{"formula": "Ag4Hg2Ge2PS7", "sg": "C2, no. 5", "case": "intermediate pair", "xc": "hybrid DFT (HSE06)", "remark": "doubtful: it includes the strain energy of another functional's geometry", "pair interaction energy E_int (negative values indicate attraction) [eV]": -0.065}
{"formula": "Mg2Al4Ti2SO11", "sg": "P1, no. 1", "case": "two solute atoms near each other", "xc": "SevenNet-l3i5 (machine-learned potential)", "remark": "doubtful: the cells may differ in a second way, such as a distortion that only some of them made, so their differences needn't come from the stated change", "pair interaction energy E_int (negative values indicate attraction) [eV]": -0.419}